We ran PBEsol+D3 on PbBiO2F [P21/m] (remark: doubtful) and found that its direction-averaged hole mass m_h (harmonic mean) is 1.943 m₀.
When Al2In2PSb3 [No. 115] is calculated with LDA, the direction-averaged hole mass m_h (harmonic mean) is 0.110 m₀.
We ran r2SCAN+D4 on CaRbSbI6 [No. 149] (remark: doubtful) and found that its direction-averaged hole mass m_h (harmonic mean) is 4.572 m₀.
We ran rVV10 on Si3GeS8 [P1] and found that its direction-averaged hole mass m_h (harmonic mean) is 1.433 m₀, its Voigt–Reuss–Hill shear modulus is 10.03 GPa, its aggregate Young's modulus Y (VRH) is 25.75 GPa, its maximum phonon frequency at Γ (simulation cell) is 558.5 1/cm, its ΔE_mix vs. P21/c SiS2 and P21/c GeS2 is 0.867 meV per atom and its Poisson's ratio from the Hill-averaged bulk and shear moduli is 0.284.